DD-RSH-CAM predicts that CdSnF6 (space group P312) has a calculated bandgap energy of 10.21 eV.
PBEsol+D3(BJ) gives Be1 Cd1 S4 Zn2 (space group P3m1) (+2.25% [1-100]/[0001] shear strain) a calculated bandgap energy of 1.83 eV.